Calculated properties

| Crystal | Symmetry | Case | Method | Remark | Ca–Si bond-stretching force constant k (3 closest Si among the neighbours of Ca and of its original site) [eV/Å²] | Longitudinal spring constant between calcium and its 4th nearest silicon atom among the neighbors of its relaxed and initial positions [eV/Å²] |
|---|---|---|---|---|---|---|
| zinc-blende GeSi | F-43m | Ca on Ge's site, ordered model, charge -2, Ca relaxed off the site | r2SCAN meta-GGA | rough, as an atom is too loosely held to be harmonic | 4.6 | 3.7 |